Computed values

Calculations on a Cl atom (bonded to 3 Ru of the surface) of reacted HfCp2Cl2 (split into C10H10ClHf (on Ru) and Cl (on Ru)) on bare Ru(0001) slab (coverage 0.99 per nm²) with r2SCAN+rVV10 (remark: other products may be lower) yield a length of the shortest bond from chlorine to surface ruthenium of 2.50 angstrom, a maximum bond length r_max(Cl–Ru_surf) of 2.51 angstrom and a vertical distance above the highest heavy atom of the adsorbate-free surface of 2.0 angstrom.